First-principles data

r²SCAN+U run on PbFeCr2F8 (P-1) finished: energy above hull (E_hull) = 93 meV/atom, theoretical density = 5.13 g cm⁻³, spin-orbit-corrected formation energy per atom = -2.561 eV per atom
r2SCAN meta-GGA run on MgAu4In (Cmmm) finished: reflectivity (450 nm) = 63 %, reflectivity (550 nm) = 71 %, reflectivity (633 nm) = 81 %, reflectivity (650 nm) = 82 %